* ZrO2 (zirconia) in Pca2_1, interstitial Mg (Mg_i): r2SCAN with HSE06 band edges (remark: further charges may be stable) emission bandwidth at 300 K for hole capture by a center of charge +1 0.66 eV
* rock-salt vanadium nitride, neutral N vacancy (Vac_N), N-rich chemical potentials: r2SCAN defect formation energy 1.93 eV
* Ca2MgO3 in P-3m1, (21-32) surface, ending in Ca2MgO3 over Ca2MgO3, from the bulk band edges: HSE06 valence band maximum below the vacuum level 5.16 eV
* Sm-Cu-Sn compound SmCuSn in P6_3mc, (10-12)-oriented surface, top layer half a layer of Cu, then Sn: r2SCAN WF 3.95 eV
* Sr0.25Ca0.75Ta2O6 in Pnma, random alloy: r2SCAN mean nearest-neighbour Sr–O distance 2.56 Å, mean nearest-neighbour Ca–O distance 2.49 Å
* (10-10) Mn5Si3-type pentaniobium trisilicide surface, top layer Si, then Nb: r2SCAN perpendicular relaxation of the outermost silicon atoms away from the slab's central plane -0.02 Å
* (011) β-bismuth niobate surface, top layer O, then O and O, from the bulk band edges: r2SCAN valence band maximum below the vacuum level 7.56 eV
* monoclinic hafnium oxide, Sr–W complex (Sr_Hf–W_Hf): HSE06 (remark: another spin is within 0.1 eV) total magnetic moment in charge state -3 3 μB
* cubic indium phosphide in F-43m, P–vacancy complex (P_In–V_In): r2SCAN (remark: P_In–v_In(+1) can rearrange into a lower defect; P_In–v_In can rearrange into a lower defect) (+1/0) thermodynamic transition level above the valence band edge 0.04 eV
* ordered SiSe0.5S1.5 in Cm, N replacing S (N_S), crystallographic site 2a located at 0.62, 0, 0.32: HSE06 (remark: further charges may be stable) (0/-1) thermodynamic transition level above the valence band edge 1.16 eV, (0/-1) thermodynamic transition level below the conduction band edge 2.33 eV
* (100) AlH2P3O10·2H2O surface in P2/c, top layer H, then H and 2 O: r2SCAN+rVV10 cleavage energy 33.0 meV Å⁻², mean in-plane tensile surface stress -0.2 N/m
* Ba3In2P4 (barium indium phosphide) in C2/c, (110)-oriented surface, top layer Ba, then P: r2SCAN+rVV10 perpendicular relaxation of the outermost barium atoms away from the slab's central plane -0.17 Å
* Fe6Ge5 (iron germanide) in C2/m, (001)-oriented surface, top layer half a layer of Fe, then 2 Ge: r2SCAN WF 4.41 eV
* NdNiC2 (neodymium nickel carbide) in Amm2, (011)-oriented surface, top layer Nd, then C and, on the other side, top layer Ni, then C: r2SCAN mean surface excess energy per unit area 1.77 J m-2, average tensile surface stress (τ_11 + τ_22)/2 1.1 N/m
* Na4AgF5 (sodium silver fluoride) in Immm, F vacancy (V_F), 4j position, fractional coordinates 0.5, 0, 0.11, at the defect's most favourable allowed chemical potentials: r2SCAN with HSE06 band edges (remark: further charges may be stable) formation energy (charge +1, Fermi level at VBM) 0.76 eV, formation energy (charge 0, Fermi level at VBM) 2.99 eV, formation energy (charge -1, Fermi level at VBM) 5.68 eV
* Na2CuH3 (sodium copper hydride) in Cmce, Co replacing Cu (Co_Cu): r2SCAN with HSE06 band edges no. of unpaired e⁻ (charge +2) 0.00, no. of unpaired e⁻ (charge +1) 1, no. of unpaired e⁻ (charge 0) 2, no. of unpaired e⁻ (charge -1) 1
* columbite-type zinc metavanadate, interstitial H (H_i): r2SCAN with HSE06 band edges E_ZPL (hole capture, initial charge 0) 2.63 eV, relaxation energy for hole capture in charge state 0 0.73 eV, average phonon energy for hole capture in charge state 0 81 meV, lower bound on the electron–phonon coupling strength (Huang–Rhys S) for hole capture at defect charge 0 9.1, classical hole capture barrier (q = 0) 1.23 eV, peak emission energy E_em for hole capture at charge 0 (if radiative) 1.90 eV
* (20-1) Sb3Se4 surface in C2/m, top layer Se, then Sb, Se and Sb: r2SCAN+rVV10 WF 4.33 eV
* beta-Ga2O3 in C2/m, Fe on Ga's site next to Si on Ga's site: r2SCAN (+2/+1) thermodynamic transition level above the valence band edge 0.25 eV, (+1/0) thermodynamic transition level above the valence band edge 2.80 eV
* ZnTe (zinc telluride) in F-43m, diffusion of interstitial B, zinc-blende, -1 charge state: r2SCAN migration barrier for 3D diffusion 0.68 eV
* Sr3(BO3)As in P63/mmc, (10-11) surface, ending in half a plane of As over Sr, from the bulk band edges: HSE06 valence band maximum below the vacuum level 3.49 eV
* (10-1) C12H6KN4O2S surface in P2_1/m, top layer H, then H, C, half a layer of H, C, H, C, CH and N, from the bulk band edges: r2SCAN+rVV10 valence band maximum below the vacuum level 4.03 eV
* CaPtAl in Pnma, dilute Zn solute: r2SCAN (remark: it replaces Al; with a chemical potential of -0.78 eV for the replaced atom) solution energy referenced to the solute's elemental chemical potential -0.24 eV
* Cu2HfTe2Se in C2/m, Te vacancy (V_Te), Wyckoff site 4i, x = 0.42, y = 0, z = 0.63: DD-RSH-CAM (+2/0) thermodynamic transition level above the valence band edge 0.12 eV, (+2/0) thermodynamic transition level below the conduction band edge 0.87 eV